DFT results

1. VAgCs$_{2}$Se$_{4}$ (space group Ibam, #72): HSE06 calculated E$_{g}$ (direct) 1.93 eV, calculated E$_{g}$^SOC 1.67 eV